DFT results

w-aluminum nitride, Mg_{Al}-B_{Al} pair, charge 0, spin 1/2, about Cs symmetry, nucleus: Al with 4 N at 1.87 to 1.90 Å, 1.9 Å from the atom with the most spin / r²SCAN on HSE06 geometries (remark: the isotropic part lacks core polarization) / isotropic hyperfine parameter a for ²⁷Al: -26.3 MHz / ²⁷Al anisotropic hyperfine constant b (A∥ = a + 2b): 1.22 MHz